First-principles data

LDA gives a (0 0 1)-oriented orthorhombic nickel monosilicide surface (Pnma) (5.5 Å thick film) (remark: doubtful: it includes the strain energy of another functional's geometry) a surface energy of 2.19 J/m².